First-principles data

| formula | space group | case | theory | DOS near E<sub>F</sub> (about ±0.4 eV) [states/eV per atom] | spin polarization near E<sub>F</sub> [%] | maximum spin magnetic moment on a single atom [Bohr magnetons] | strain energy [meV per atom] | avg. in-plane stress (+ = tension) [GPa] |
|---|---|---|---|---|---|---|---|---|
| tetragonal Sr<sub>3</sub>Cu<sub>2</sub>Fe<sub>2</sub>O<sub>5</sub>S<sub>2</sub> | I4/mmm | +2% isotropic strain within the (001) plane | r²SCAN | 0.226 | -43.50 | 3.967 | 7.925 | 4.308 |